Crystal, Space group, Theory, Remark, Result
NbSe2Br2, "C2/m, No. 12", "r²SCAN+rVV10 with independent particles and HSE06's gap, where absorption reaches 1 per μm", "by direct transitions alone, 0.10 eV above the indirect gap", E(α = 1 μm⁻¹) 1.83 eV
AuBi, P63/mmc, isotropic Eliashberg theory in PBEsol, -, Tc (isotropic Migdal–Eliashberg) 1.2 K